Compound & Space group & System & Method & Quadrupole splitting (Au) [mm/s] & Field gradient Vzz (Au) [×10²¹ V/m²] & Field gradient's asymmetry (Au) \\
\hline
Pd$_5$Pt$_2$Au$_2$ & No. 2 & gold-197 Mössbauer spectra & DFT-r2SCAN & 0.11 & 0.91 & 0.96 \\